Calculated properties

(11-23)[1-100] symmetric tilt grain boundary in hcp Os by DFT (r2SCAN) (remark: not checked against measurements) -> ideal work of separation referenced to relaxed pristine surfaces 6.09 J/m^2, bulk W_sep on the GB planes 8.43 J/m^2
the reaction C2H5* → C2H4* + H* on Ir(111) by RPBE//rev-vdW-DF2 -> reaction barrier measured from the adsorbed reactant 0.57 eV
single gas-phase pair of neutral Be and B atoms, lowest-lying state found, measured from the free-atom dissociation limit by scalar-relativistic ωB97M-V (remark: not checked against measurements) -> energy relative to the separated atoms at R = 0.05 Å 4340.5 eV, energy relative to the separated atoms at R = 0.07 Å 2808.2 eV, energy relative to the separated atoms at R = 0.1 Å 1721.9 eV, energy relative to the separated atoms at R = 0.125 Å 1246.3 eV, energy relative to the separated atoms at R = 0.15 Å 944.0 eV, energy relative to the separated atoms at R = 0.2 Å 585.2 eV
SiMe3F adsorbed on amorphous SiO2 with 4.1 OH per nm², adsorbed as the whole molecule, 0.69 per square nanometre by RPBE-D3//r2SCAN+rVV10 (remark: the same calculation in r2SCAN+rVV10 missed its lab check; one small patch, and a learned potential made the glass; the surface is metastable, as it has a lower form) -> adsorption energy (negative if bound) -0.83 eV
one Al atom on free-standing single-layer h-BN with a one-ring hole of six atoms, mono-H-terminated at its 6 rim atoms, adsorption site, 72-atom periodic sheet by HSE06+rVV10 on r2SCAN+rVV10 geometries -> top filled electronic level, measured from the vacuum level on the side where the atom sits -4.07 eV, lowest unoccupied level relative to vacuum on the atom side -2.31 eV
single gas-phase pair of neutral Zn and Re atoms, lowest-lying state found, measured from the free-atom dissociation limit by scalar-relativistic CCSD(T) (remark: not checked against measurements; lacks spin-orbit coupling, which matters here; less sure, as one determinant describes the pair poorly) -> energy relative to the separated atoms at R = 1.4 Å 29.37 eV, energy relative to the separated atoms at R = 1.5 Å 19.67 eV
O interstitial in 3:1:1 (In:Ga:Zn) amorphous In-Ga-Zn oxide, at a site where it rests at charge 0 as a peroxide ion, with O bonded to In at 2.26 Å, In at 2.29 Å, In at 2.31 Å, and O bonded to In at 2.27 Å, In at 2.28 Å, Fermi level at the conduction band minimum, against ½O2 by hybrid DFT (HSE06) (remark: a learned potential made the glass; not checked against measurements, and a related check on crystals missed; one site in one model) -> ΔEf (charge 0) 0.51 eV, ΔEf (charge -2) 0.16 eV
cubic C in Fd-3m, (100) equi-biaxial tensile straining with free Poisson relaxation perpendicular to the plane by RPBE (remark: not checked against measurements) -> theoretical biaxial strength at the first true-stress peak 105.8 GPa, biaxial ε_eng at σ_peak 24 %